Computed values

Task: estimate the r2SCAN with HSE06 band edges + a hydrogenic model with r2SCAN's band mass result for the point defect Cd(Ga) in cubic Ga₇AlAs₈ (No. 216) (an ordered alloy, on the 24g site with 4 As neighbours at a mean 2.46 Å) (remark: spin-orbit coupling matters here, and is left out; this method missed its lab check).
Answer: transition level above valence band (0/-1) 0.04 eV and transition level below conduction band (0/-1) 1.45 eV

Task: estimate the HSE06 hybrid DFT result for Ru on Al's site in Al8SbAs7 (F-43m) (an ordered alloy, on the 16e site with 3 As + 1 Sb neighbours at a mean 2.49 Å) (remark: less sure for a partly filled d or f shell).
Answer: transition level above valence band (+1/0) 0.75 eV, transition level below conduction band (+1/0) 0.92 eV, transition level above valence band (0/-1) 1.28 eV and transition level below conduction band (0/-1) 0.39 eV

Task: estimate the HSE06 hybrid DFT result for a nearest-neighbor F(O)–V(Be) pair in bromellite (beryllium oxide) (in its lowest form at each charge) (remark: not checked against measurements).
Answer: transition level above valence band (0/-1) 1.81 eV, pressure coefficient of the transition level's height above the valence band (0/-1) 5 meV/GPa and pressure coefficient of the transition level's depth below the conduction band (0/-1) 45 meV/GPa

Q: What does DD-r2SCAN give for the point defect Bᵢ in c-boron nitride (net spin 1 μB at charge +2 and 0 μB at charge +1) (remark: one charge is never the lowest (negative U))?
A: The transition level above valence band (+2/+1) is 1.61 eV and the transition level below conduction band (+2/+1) is 5.07 eV.

Task: estimate the DD-r2SCAN result for a nearest-neighbor As(C)–Cᵢ pair in diamond (carbon) (in its lowest form at each charge) (remark: the spin is unsure).
Answer: transition level above valence band (+1/0) 1.54 eV, pressure coefficient of the transition level's height above the valence band (+1/0) -2 meV/GPa and pressure coefficient of the transition level's depth below the conduction band (+1/0) 8 meV/GPa

Q: What does HSE06 hybrid DFT give for a nearest-neighbor Li(Zn)–N(O) pair in monoclinic IGZO (No. 10) (with its cations ordered, on the O site with 2 Ga + 2 Zn neighbours at a mean 1.99 Å, net spin 1 μB at charge +3 and 2 μB at charge +2, in a metastable form at charge +2) (remark: one charge is never the lowest (negative U))?
A: The transition level above valence band (+3/+2) is 2.44 eV and the transition level below conduction band (+3/+2) is 0.58 eV.

Task: estimate the r2SCAN+rVV10 with HSE06 band edges result for B on Mo's site in 2H-MoTe2 (P63/mmc) (remark: this method missed its lab check).
Answer: transition level above valence band (0/-1) 0.61 eV and transition level below conduction band (0/-1) 0.58 eV

Q: What does r2SCAN meta-GGA give for the point defect V(Ga) in gallium phosphide (net spin 2 μB at charge -1 and 1 μB at charge -2) (remark: this method missed its lab check)?
A: The transition level above valence band (-1/-2) is 0.64 eV and the transition level below conduction band (-1/-2) is 1.20 eV.

Task: estimate the HISS result for the point defect Cl(S) in 2H-tungsten disulfide (net spin 0 μB at charge +1 and 1 μB at charge 0) (remark: this method missed its lab check).
Answer: transition level above valence band (+1/0) 1.07 eV and transition level below conduction band (+1/0) 0.58 eV

Task: estimate the PBEsol on r2SCAN geometries result for an Ag atom dissolved interstitially in amorphous Ta₂O₅ (mean over cells' lowest sites) (remark: not checked against measurements; a learned potential made the glass).
Answer: transition level above valence band (+2/+1) 0.46 eV

Task: estimate the DD-r2SCAN result for a nearest-neighbor Mg(Al)–Si(Al) pair in rhombohedral lanthanum aluminate (No. 167) (in its lowest form at each charge) (remark: not checked against measurements).
Answer: transition level above valence band (+2/+1) 0.51 eV

Q: What does DD-r2SCAN give for Sn on Si's site next to interstitial H in α-quartz SiO2 (P3221) (net spin 0 μB at charge +1 and 1 μB at charge 0)?
A: The transition level above valence band (+1/0) is 5.98 eV and the transition level below conduction band (+1/0) is 4.60 eV.

Task: estimate the HSE06 hybrid DFT result for the point defect Re(Ga) in CuAu-ordered GaAlAs₂ (an ordered alloy) (remark: spin-orbit coupling matters here, and is left out; less sure for a partly filled d or f shell).
Answer: transition level above valence band (+1/0) 0.56 eV and transition level below conduction band (+1/0) 1.29 eV

Q: What does HISS give for Se on Si's site next to Sn on Si's site in diamond cubic Si (Fd-3m) (net spin 0 μB at charge +2 and 1 μB at charge +1) (remark: this method missed its lab check)?
A: The transition level above valence band (+2/+1) is 0.86 eV and the transition level below conduction band (+2/+1) is 0.56 eV.

Q: What does HSEsol give for a nearest-neighbor Ga(Ge)–Ga(Ge) pair in rutile germanium dioxide (in its lowest form at each charge) (remark: not checked against measurements)?
A: The transition level above valence band (0/-1) is 0.19 eV, the pressure coefficient of the transition level's height above the valence band (0/-1) is -4 meV/GPa and the pressure coefficient of the transition level's depth below the conduction band (0/-1) is 56 meV/GPa.

Task: estimate the HSE06 hybrid DFT result for a nearest-neighbor S(O)–V(Zn) pair in zinc oxide (in its lowest form at each charge) (remark: not checked against measurements).
Answer: transition level above valence band (+1/0) 1.11 eV, pressure coefficient of the transition level's height above the valence band (+1/0) -29 meV/GPa and pressure coefficient of the transition level's depth below the conduction band (+1/0) 45 meV/GPa